Q: What does GGA-PBEsol give for Mn2B2Sn in Cmmm?
A: The cell volume per atom is 10 Å^3/atom.